Calculations on a silicon–oxygen divacancy (Vac_Si–Vac_O) in α-quartz SiO2 (charge -2, atom: Si with 4 O at 1.54 to 1.68 Å, 3.0 Å from the defect) with r2SCAN yield a Bader charge of Si (ground state) of 3.18 e and a change in the Bader charge of Si (from the perfect crystal) of -0.05 e.